Simulation summary

| Crystal | Symmetry | System | Theory | Remark | Result | expt. |
|---|---|---|---|---|---|---|
| Sr5Cu2O8 | I4/mmm | neutral Sr vacancy (site 1 of 2), 45-atom cell | r2SCAN | - | average outward breathing displacement of the defect's nearest neighbours 0.101 Å; maximum host-atom displacement Δr_max 0.321 Å | - |
| BaAgBiTe3(0 1 0) surface | #11 | 9.0 Å film | HISS | - | calculated band gap Eg 1.87 eV | - |
| MgYPd2(1 1 0) surface | #123 | 9.5 Å film | HSE06 | - | density of states within about 0.2 eV of the Fermi energy 0.344 states/eV per atom | - |
| ScBr3 | - | Se on the Br site in a sheet, 16.7% Se | HSE06 | - | E_vac − E_CBM 5.64 eV | - |
| TiPt4Pd3Si8 | #6 | Ga on the Pt site (site 3 of 4), 1 in 8 | TM | doubtful: it includes the strain energy of another functional's geometry | energy of substitution 1.97 eV | - |
| WPd3 | Pmmn | (100) surface, 9.0 Å film | r2SCAN | - | workfunction 5.08 eV | - |
| FePt4Ni7 | #2 | - | MACE-MPA-0 (machine-learned potential) | - | volume per atom 12.7 A^3/atom | - |
| Rb2VCl3F(1 0 0) surface | #71 | 10.5 Å film | HISS | not the ground state | calculated band gap Eg 3.67 eV | - |
| Ti3ZnN | #194 | - | PBEsol | - | B0 147 GPa | - |
| Zr3W3Al2C4 | #164 | Mn on the W site (6-fold site), 1 in 12 | PBEsol | - | density of states within about 0.4 eV of the Fermi energy 0.384 states/eV per atom; spin polarization near the Fermi level 8.24 %; net magnetic moment of the simulation cell (spin only) 2.531 Bohr magnetons; largest atomic spin magnetic moment 2.294 Bohr magnetons | - |
| Ni2Si | #129 | - | MACE-MPA-0 (machine-learned potential) | - | enthalpy of formation -0.48 eV/atom | Ni2Si (anti-PbCl2 type, low-temperature form, Pnma): formation enthalpy -132 kJ/mol (298 K) |
| LuCr4Al8 | I4/mmm | neutral Cr-on-Al antisite (14-fold site), 26-atom cell, from the pure elements | mBEEF | doubtful: it includes the strain energy of another functional's geometry | defect formation energy 0.82 eV | - |
| Na4MoN2O2 | P-1 | - | PBEsol | - | enthalpy of formation -1.14 eV/atom | - |
| In6GaN7 | R-3 | O substituting for N (next to 6 In), 7.14% O | PBEsol | - | density of states within about 0.4 eV of the Fermi energy 0.064 states/eV per atom | - |
| Y3RhGe3 | P-1 | As substituting for Ge (next to 1 Ge, 3 Rh and 5 Y), 1 in 12 | PBEsol | - | energy of substitution -0.39 eV | - |
| NiFe | - | film, in (110) orientation,, about 9 Å thick ({100} on the underlying cubic axes), with Cu for the outermost Fe | vdW-DF-cx | - | density of states within about 0.2 eV of the Fermi energy 0.758 states/eV per atom; spin polarization near the Fermi level -65.89 %; largest atomic spin magnetic moment 2.582 Bohr magnetons | - |